formula  method  remark  result
CH3CH2CH2N(CH3)CH3* → CH3CHCH2N(CH3)CH3* + H* step on a θ-CuAl2(101) slab with mixed Al/Cu termination  optB88-vdW//rev-vdW-DF2  the same calculation in rev-vdW-DF2 missed its lab check  E_a from the adsorbed reactant 1.69 eV; saddle-point energy with respect to the gaseous reactant 0.43 eV
dissociation of SiBr3I* into SiBr2I* and Br* on the Si-terminated HfSi(210) surface (lattice parameters b < c < a)  RPBE//rev-vdW-DF2  an adsorbate has partly split; a pose with a barely broken bond is lower; a lower path, on which other bonds change too, may exist; the barrier may be too low, as DFT didn't follow the whole path; it probably has a faster way to split  E_a from the adsorbed reactant 0.27 eV